Simulation summary

Formula, Space group, Case, Method, Lowest optical phonon at the zone centre (negative if imaginary) [cm⁻¹]
trigonal indium gallium arsenide InGaAs₂, "P3m1, No. 156", -0.5% (0001) biaxial strain, PET-OMat-S (machine-learned potential), 43.92
hexagonal Ge₂SiC, "P-6m2, No. 187", -, r2SCAN+D3(BJ), -191.3